Simulation summary

[Fe(H$_{3}$SiO$_{4}$)$_{2}$(H$_{2}$O)$_{4}$]+ in aqueous media, octahedral, sextet, ligand bound by 2 O, protonated at O ×6; ligand, in any protonation state: silicate; B3LYP-D4/C-PCM with no outer waters; minimum Fe–O_ligand bond length 1.873 Å; longest bond length from Fe to the ligand's O 1.886 Å; shortest Fe–OH2 bond length 2.118 Å; maximum Fe–O distance to coordinated water 2.178 Å